A Mn_Sb center (site 4 of 4) in Sb4Te3 (space group R-3m) (dopant: Mn, 12.5%) was studied in DFT (LDA) (remark: doubtful: the moment doesn't fit the electron count, so bands are partly filled on this k-mesh), where its calculated HOMO-LUMO energy gap ΔEHL equals 0.000 eV.

A Rh_Mg center (3-fold site) in low-pressure Mg3BN3 (1 of 24 replaced) was studied in SCAN0, where its calculated HOMO-LUMO energy gap ΔEHL equals 0.000 eV.

A Cd_Ta center (3-fold site) in Ba5Ta4O15 (barium tantalum oxide) (space group P-3m1) (1 of 4 replaced) was studied in GW (G0W0 from HSE06), where its calculated HOMO-LUMO energy gap ΔEHL equals 2.248 eV.

Mn2Sb2O7 (space group Fd-3m) was studied in rMS-RPBEl (remark: not the ground state), where its calculated HOMO-LUMO energy gap ΔEHL equals 0.000 eV.

Vanadium on the W site in Sr2CoWO6 (strontium cobalt tungsten oxide) (space group P2_1/c) (1 of 4 replaced) was studied in LC-ωPBE, where its calculated HOMO-LUMO energy gap ΔEHL equals 5.994 eV, its net magnetic moment of the simulation cell (spin only) equals 13 μB and its maximum local spin moment equals 3.209 μB.

A neutral Te_Sb center in Bi2Sb2Te3 (space group R-3m) (28 atoms per supercell) was studied in DFT-r2SCAN, where its calculated HOMO-LUMO energy gap ΔEHL equals 0.000 eV.

A Zn_Sn center in rock salt SnSe (1 of 16 replaced) was studied in DFT-PBEsol, where its calculated HOMO-LUMO energy gap ΔEHL equals 0.000 eV.

Within DFT (LDA), a Sn_Se center in PbSe2 (lead selenide) (space group I4/mcm) (dopant: Sn, 25%) is found to have a calculated HOMO-LUMO energy gap ΔEHL of 0.000 eV.

Within DFT-HSE06, an As_Te center in Fr2ZnTe2 (francium zinc telluride) (space group C2/c) (1 of 12 replaced) is found to have a calculated HOMO-LUMO energy gap ΔEHL of 1.218 eV, a net magnetic moment of the simulation cell (spin only) of 1 μB and a maximum local spin moment of 0.441 μB.

Within DFT-HSE06, a neutral Vac_Si center (site 1 of 4) in PbSi2C3 (space group P3m1) (36 atoms per supercell) is found to have a calculated HOMO-LUMO energy gap ΔEHL of 0.000 eV.

Within DFT-HSE06, a neutral Vac_As center (8-fold site) in ordered Rb0.5K1.5CuAs (space group Pm) (32 atoms per supercell) is found to have a calculated HOMO-LUMO energy gap ΔEHL of 0.313 eV, a net magnetic moment of the simulation cell (spin only) of 1 μB and a maximum local spin moment of 0.049 μB.

A Ga_Sn center in K2SnHfSe4 (potassium tin hafnium selenide) (space group P2/m) (1 of 4 replaced) was studied in DFT-PBEsol, where its calculated HOMO-LUMO energy gap ΔEHL equals 0.000 eV.

Within DFT-r2SCAN, a neutral H_i center in In6N5As (space group Cm) (36 atoms per supercell) is found to have a calculated HOMO-LUMO energy gap ΔEHL of 0.000 eV.

Within DFT-HSE06, a Mn_Rh center in InRhF6 (indium rhodium fluoride) (space group R-3) (1 of 4 replaced) is found to have a calculated HOMO-LUMO energy gap ΔEHL of 2.726 eV and a maximum local spin moment of 3.742 μB.

Within HISS, a Ni_W center in tetragonal BaWO4 (1 of 8 replaced) is found to have a calculated HOMO-LUMO energy gap ΔEHL of 2.925 eV, a net magnetic moment of the simulation cell (spin only) of 4 μB and a maximum local spin moment of 0.718 μB.

Within DFT-PBEsol, P substituting for As (site 6 of 6) in In6AlAs6Sb (space group R3m) (5.56% P) is found to have a calculated HOMO-LUMO energy gap ΔEHL of 0.000 eV.